| compound | case | method | remark | E_seg at the most stable segregation site, relative to a substitutional site in bulk CuAl2 (negative if bound) [eV] |
|---|---|---|---|---|
| Cu substituting for Al at the metastable Σ5 (310)[001] symmetric tilt grain boundary in θ-CuAl2 | a single antisite in a boundary cell of area 0.91 nm² | r2SCAN | not checked against measurements | -0.75 |